NF3 on clean anatase TiO2(101) (coverage 0.86 per nm², reacted: split into NO (with O from the surface, unbound) and 3 × F (on Ti), 3 F-N bonds opened) was studied in RPBE-D3//r2SCAN+rVV10 (remark: not checked against measurements; other products may be lower), where its reactive adsorption energy from the gas (negative if exothermic) equals -4.16 eV.
atomic F adsorbed on α-cristobalite SiO2(101) with 4.9 Si-H per nm² (coverage 0.61 per nm², reacted: on 1 Si, H came loose from the slab, and in the surface 1 Si-H bond opened) was studied in r2SCAN+rVV10 (remark: not checked against measurements; other products may be lower), where its reactive adsorption energy from the gas (negative if exothermic) equals -2.95 eV.
fluorinated wz-ZnO(10-10) (11.9 F/nm²) with adsorbed Si2H6 (coverage 0.75 per nm², reacted: split into SiH3 (on F) and SiH3 (on O), 1 Si-Si bond opened) was studied in rev-vdW-DF2//r2SCAN+rVV10 (remark: not checked against measurements; electrons probably enter the slab's conduction band, so it's sensitive to the cell and method; the surface is metastable, as it has a lower form; other products may be lower), where its reactive adsorption energy from the gas (negative if exothermic) equals -1.50 eV.
XeF2 adsorbed at the bare (110) facet of InP (coverage 0.68 per nm², reacted: split into Xe (unbound), F (on P) and F (on In), 2 Xe-F bonds opened) was studied in HSE06-D3//r2SCAN+rVV10 (remark: the same calculation in r2SCAN+rVV10 missed its lab check; other products may be lower), where its reactive adsorption energy from the gas (negative if exothermic) equals -5.23 eV.
HBr adsorbed on bare θ-TaN(0001), ending in Ta (coverage 1.12 per nm², reacted: split into Br (on Ta) and H (on Ta), 1 Br-H bond opened) was studied in RPBE (remark: the same calculation in r2SCAN+rVV10 missed its lab check; the surface is metastable, as it has a lower form; other products may be lower), where its reactive adsorption energy from the gas (negative if exothermic) equals -3.60 eV.
Within HSE06-D3//r2SCAN+rVV10, Hf(OMe)4 adsorbed on Si0.5Ge0.5(100)-(2×1), with one H on each dimer atom (coverage 0.82 per nm², reacted: its Hf on 1 Ge, 1 of its O on 1 Si, inserted into a surface bond, and in the surface 1 Ge-Si bond opened) (remark: not checked against measurements; one random arrangement of the alloy; counts from the monomer, though the vapour can be largely dimers; other products may be lower) is found to have a reactive adsorption energy from the gas (negative if exothermic) of -0.64 eV.
Within RPBE-D3//r2SCAN+rVV10, acetylacetone (enol) adsorbed on bare hexagonal La2O3(0001) (coverage 0.83 per nm², reacted: split into C5H7O2 (on La) and H (on O), 1 O-H bond opened) (remark: other products may be lower) is found to have a reactive adsorption energy from the gas (negative if exothermic) of -1.33 eV.
HCl adsorbed on the bare (100) facet of Cu (coverage 0.99 per nm², reacted: split into Cl (on Cu) and H (on Cu), 1 Cl-H bond opened) was studied in r2SCAN+rVV10 (remark: this method missed its lab check; other products may be lower), where its reactive adsorption energy from the gas (negative if exothermic) equals -1.88 eV.
Within ωB97M-V//r2SCAN+rVV10, Ta(NMe2)5 adsorbed on hydroxylated monoclinic HfO2(-111), with 2.3 terminal OH and 2.3 bridging OH per nm² (coverage 0.76 per nm², reacted: TaC10H31N5 (with H from the surface, on Hf and O)) (remark: not checked against measurements; other products may be lower) is found to have a reactive adsorption energy from the gas (negative if exothermic) of -2.46 eV.
Hf(MeCp)2Me(OMe) adsorbed on Si(100)-(2×1), with one Cl on each dimer atom (coverage 0.42 per nm², reacted: split into HfC13H17OCl (with Cl from the surface, unbound) and CH3 (on Si), 1 Hf-C bond opened) was studied in ωB97M-V//r2SCAN+rVV10 (remark: not checked against measurements; other products may be lower), where its reactive adsorption energy from the gas (negative if exothermic) equals -1.99 eV.
MeSH adsorbed on bare W(110) (coverage 0.88 per nm², reacted: split into CH3S (on W) and H (on W), 1 S-H bond opened) was studied in r2SCAN+rVV10 (remark: this method missed its lab check; other products may be lower), where its reactive adsorption energy from the gas (negative if exothermic) equals -3.60 eV.
SiH4 adsorbed on bare GaN(10-10) (coverage 1.01 per nm², reacted: split into SiH3 (on N) and H (on Ga), 1 Si-H bond opened) was studied in r2SCAN+rVV10 (remark: not checked against measurements; other products may be lower), where its reactive adsorption energy from the gas (negative if exothermic) equals -2.53 eV.
Within RPBE-D3//r2SCAN+rVV10, CF adsorbed on hydroxylated monoclinic ZrO2(-111), with 4.5 bridging OH per nm² (coverage 0.75 per nm², reacted: split into CO (with O from the surface, on Zr) and F (on Zr), 1 C-F bond opened) (remark: not checked against measurements; other products may be lower) is found to have a reactive adsorption energy from the gas (negative if exothermic) of -3.46 eV.
the Cl2/α-Al2O3(0001) adsorption system, bare surface (coverage 0.73 per nm², reacted: split into Cl (on O) and Cl (on Al), 1 Cl-Cl bond opened) was studied in ωB97M-V//r2SCAN+rVV10 (remark: not checked against measurements; other products may be lower), where its reactive adsorption energy from the gas (negative if exothermic) equals -0.92 eV.
Within rev-vdW-DF2, InMe3 adsorbed on Ru(0001), with a quarter layer of O in hcp hollows (2×2) (coverage 0.99 per nm², reacted: split into InCH3 (on Ru) and 2 × CH3 (on Ru), 2 In-C bonds opened) (remark: not checked against measurements; other products may be lower) is found to have a reactive adsorption energy from the gas (negative if exothermic) of -2.71 eV.
HCl adsorbed on bare bixbyite In2O3(111) (coverage 0.56 per nm², reacted: split into Cl (on In) and H (on O), 1 Cl-H bond opened) was studied in RPBE-D3//r2SCAN+rVV10 (remark: not checked against measurements; other products may be lower), where its reactive adsorption energy from the gas (negative if exothermic) equals -2.30 eV.
Within vdW-DF2, GeH4 adsorbed at the bare (110) facet of NiAl (coverage 1.08 per nm², reacted: split into GeH3 (on Ni) and H (on Ni), 1 Ge-H bond opened) (remark: the same calculation in r2SCAN+rVV10 missed its lab check; other products may be lower) is found to have a reactive adsorption energy from the gas (negative if exothermic) of -0.16 eV.
acetylacetone (enol) adsorbed on fluorinated bixbyite Y2O3(111), with 3.1 bridging F per nm² (coverage 0.52 per nm², reacted: split into C5H7O2 (on Y) and H (on O), 1 O-H bond opened) was studied in ωB97M-V//r2SCAN+rVV10 (remark: not checked against measurements; other products may be lower), where its reactive adsorption energy from the gas (negative if exothermic) equals -2.80 eV.
Within vdW-DF2, Br2 adsorbed on the bare (111) facet of Rh (coverage 1.01 per nm², reacted: split into 2 × Br (on Rh), 1 Br-Br bond opened) (remark: the same calculation in r2SCAN+rVV10 missed its lab check) is found to have a reactive adsorption energy from the gas (negative if exothermic) of -3.48 eV.
Within rev-vdW-DF2, Si2Cl6 adsorbed on the bare (110) facet of Mo (coverage 0.89 per nm², reacted: split into 2 × SiCl (on Mo) and 4 × Cl (on Mo), 1 Si-Si and 4 Si-Cl bonds opened) (remark: the same calculation in r2SCAN+rVV10 missed its lab check; other products may be lower) is found to have a reactive adsorption energy from the gas (negative if exothermic) of -8.48 eV.
Within HSE06-D3//r2SCAN+rVV10, AlMe2(OiPr) adsorbed on bare AlN(10-10) (coverage 0.59 per nm², reacted: split into AlC4H10O (on Al and N) and CH3 (on Al), 1 Al-C bond opened) (remark: not checked against measurements; counts from the monomer, though the vapour can be largely dimers; other products may be lower) is found to have a reactive adsorption energy from the gas (negative if exothermic) of -4.78 eV.
Within rev-vdW-DF2, SiH2(NEt2)2 adsorbed on TiN(111), with a full layer of O in the places of the next N (coverage 0.68 per nm², reacted: its Si on 1 O, rearranged, and in the adsorbate 1 Si-H bond opened and 1 N-H bond formed) (remark: not checked against measurements; an idealized termination; other products may be lower) is found to have a reactive adsorption energy from the gas (negative if exothermic) of -2.42 eV.
N2O adsorbed on 4H-SiC(0001), with one H on each top Si atom (coverage 1.02 per nm², reacted: split into N2 (unbound) and OH (with H from the surface, on Si), 1 N-O bond opened) was studied in rev-vdW-DF2//r2SCAN+rVV10 (remark: not checked against measurements; other products may be lower), where its reactive adsorption energy from the gas (negative if exothermic) equals -3.71 eV.
HF adsorbed at the bare (100) facet of TaC (coverage 0.78 per nm², reacted: split into F (on Ta) and H (on Ta), 1 F-H bond opened) was studied in RPBE (remark: the same calculation in r2SCAN+rVV10 missed its lab check; other products may be lower), where its reactive adsorption energy from the gas (negative if exothermic) equals -1.29 eV.